DFT results

Pb6SnSe2Te5 (I4mm) by DFT (r2SCAN) => enthalpy of formation -0.50 eV/atom
Ni7Ru (P-6m2) by DFT (r2SCAN) => enthalpy of formation 0.08 eV/atom
LaFe2PN (Cmcm) by DFT (PBEsol) => enthalpy of formation -0.97 eV/atom
HfP2O6ClF (P3m1) by r²SCAN+D3(BJ) => enthalpy of formation -2.83 eV/atom
TiNb2Si2 (P4/mbm) by hybrid DFT (HSE06) (remark: doubtful: it includes the strain energy of another functional's geometry) => enthalpy of formation -0.89 eV/atom
NbMoWSSe5 (Cm) by SCAN+rVV10 (remark: doubtful: it includes the strain energy of another functional's geometry) => enthalpy of formation -0.77 eV/atom
Mg3MoN3 (Cmcm) by PET-OMAD-S (machine-learned potential) => enthalpy of formation -0.68 eV/atom
Mg4Y3Cu2 (C2/m) by MS1 (remark: doubtful: it includes the strain energy of another functional's geometry) => enthalpy of formation -0.10 eV/atom
Cd3ZnSTe3 (R3m) by r²SCAN+D3(BJ)-ATM+SOC (remark: doubtful: it includes the strain energy of another functional's geometry) => enthalpy of formation -0.57 eV/atom
NaLi3Po4Se4S4 (C222) by DFT (PBEsol) => enthalpy of formation -0.52 eV/atom
Ag2GaAl6 (C2/m) by PET-MAD-S 1.6 (machine-learned potential) (remark: doubtful) => enthalpy of formation 0.02 eV/atom
ScNiAlN (P4/nmm) by hybrid DFT (HSE06) (remark: doubtful: it includes the strain energy of another functional's geometry) => enthalpy of formation -1.01 eV/atom
HfZrTiN2 (Cm) by PET-MAD-S 1.6 (machine-learned potential) => enthalpy of formation -1.63 eV/atom
ZnSnPBi (Cc) by DFT (r2SCAN) => enthalpy of formation -0.09 eV/atom
BaMgZnGa2 (I-4m2) by DFT (LDA) (remark: doubtful: it includes the strain energy of another functional's geometry) => enthalpy of formation -0.35 eV/atom
Pd5Te2 (C2/m) by PET-OMat-S (machine-learned potential) => enthalpy of formation -0.29 eV/atom
ZrIrSn (Pnma) by DFT (LDA) (remark: doubtful: it includes the strain energy of another functional's geometry) => enthalpy of formation -0.60 eV/atom
FeNiB (Pnma) by DFT (PBEsol) => enthalpy of formation -0.32 eV/atom
TaRh6Pt5 (Cmmm) by DFT (PBEsol) => enthalpy of formation -0.26 eV/atom
NbNi2 (I4/mmm) by MS1 => enthalpy of formation -0.24 eV/atom
Sc4Hf3TiIr6 (Cm) by PET-MAD-S 1.6 (machine-learned potential) => enthalpy of formation -1.00 eV/atom
La3Pd4Ga4 (Immm) by PET-MAD-S 1.6 (machine-learned potential) (remark: doubtful: it relaxed to a cell whose proportions differ from the given one's by over 8%) => enthalpy of formation -0.88 eV/atom
RuPt4Pd3 (I4/mmm) by DFT (r2SCAN) => enthalpy of formation 0.00 eV/atom
TaMo3Ge4Si4 (Pm) by DFT (PBEsol) => enthalpy of formation -0.37 eV/atom
Sr2GdO4 (Pbam) by DFT (PBEsol) => enthalpy of formation -2.84 eV/atom
W2CoRuCu3Ni (C2/m) by AM05 (remark: doubtful: it includes the strain energy of another functional's geometry) => enthalpy of formation 0.29 eV/atom
Sc4RhCo2Zn (R-3m) by DFT (LDA) (remark: doubtful: it includes the strain energy of another functional's geometry) => enthalpy of formation -0.50 eV/atom
Zn2SiO4-V (Imma) by SCAN+rVV10 (remark: doubtful: it includes the strain energy of another functional's geometry) => enthalpy of formation -2.25 eV/atom [measured: Zn2SiO4 (R-3): formation enthalpy = -1636.7 kJ/mol, or -2.4233 eV/atom (298 K)]
As3Se4 (R-3m) by PET-OMAD-S (machine-learned potential) (remark: doubtful: it includes the strain energy of another functional's geometry) => enthalpy of formation -0.06 eV/atom
Tl2Cu2HfSe4 (C2/m) by r²SCAN+rVV10+SOC (remark: doubtful: it includes the strain energy of another functional's geometry) => enthalpy of formation -0.72 eV/atom
Ba2MgS2I2 (I4/mmm) by PBEsol+D3 => enthalpy of formation -2.26 eV/atom
HfTa4Ir5 (P4/mmm) by DFT (r2SCAN) => enthalpy of formation -0.68 eV/atom